Calculations on H interstitial defect in amorphous InGaZnO4, cooling rate = 270 K/ps (Fermi energy at E_C, chemical potential set by ½H2) with DFT (r2SCAN) (remark: a learned potential made the glass; not checked against measurements) yield a SD of E_form over sites (charge state +1) of 0.23 eV and a std. dev. of ΔE_f among defect sites (charge state -1, only hydride sites kept at -1) of 0.34 eV.